First-principles data

Within DFT-PBEsol, the band of the Si-O stretch of OH bonded to Si (mixed with the bend of OH bonded to Si; motion of the slab's own bonds; 5 modes per cell) at the reacting site before the step O-H* + Si(nPr)Cl3 → O-Si(nPr)Cl2* + HCl on α-cristobalite SiO2(101) with a single-silanol density of 4.9 nm⁻² (cell covering 1.6 square nanometres) (remark: not checked against measurements; rough, from few k-points) is found to have an IR intensity per cell summed over both in-plane directions of 610 km/mol. The band of the bend of GeH bonded to two Si (the lower in wavenumber of 2 such; one mode per cell) at the reacting site after the step Cl* + H* → HCl(g) (with both atoms from the first of two neighbouring top atoms that aren't dimerised (SiH-Cl and GeH-H); each site atom also has an outer H) on otherwise H-terminated Si(001)-2×1 (cell covering 2.4 square nanometres) was studied in r2SCAN+rVV10 (remark: not checked against measurements; the product may have lower forms), where its IR intensity per cell with the field normal to the surface equals 0.1 km/mol. The band of the symmetric Si-O stretch of O bonded to Ga and Si (mixed with the bend of OH bonded to Ga and In; Ga-O stretch of O bonded to Ga and Si; one mode per cell) at the reacting site after the step O-H* + O-SiH3* → (O)2SiH2* + H2 (earlier: SiH3(NiPr2) binds at O-H and loses NiPr2 as HNiPr2) on amorphous InGaZnO4 with 6.9 OH per nm² (1.2 nm² cell) was studied in r2SCAN+rVV10 (remark: not checked against measurements; one small patch, and a learned potential made the glass; the product may have lower forms), where its IR intensity per cell with the field normal to the surface equals 83 km/mol. Within DFT-PBEsol, the band of the wag of NH2 bonded to Hf and Si (mixed with the Si-N stretch of NH bonded to Hf and Si; the higher in wavenumber of 2 such; 2 modes per cell) at the reacting site after the step N-H* + N-HfCl3* → (N)2HfCl2* + HCl (earlier: HfCl4 binds at N-H and loses Cl as HCl) on β-Si3N4(0001) with 6.0 NH2 and 6.0 NH per nm² (1.5 nm² cell) (remark: not checked against measurements; another conformer than in r2SCAN+rVV10; the product may have lower forms) is found to have an IR intensity per cell with the field normal to the surface of 58 km/mol. Within rev-vdW-DF2, the band of the bend of OH bonded to two Hf (the 3rd highest in wavenumber of 3 such; one mode per cell) at the reacting site before the step O-H* + SiMe3(NMe2) → O-SiMe3* + HNMe2 on amorphous HfO2 with 6.7 OH per nm² (1.2 nm² cell) (remark: not checked against measurements; one small patch, and a learned potential made the glass) is found to have an IR intensity per cell with the field normal to the surface of 22 km/mol.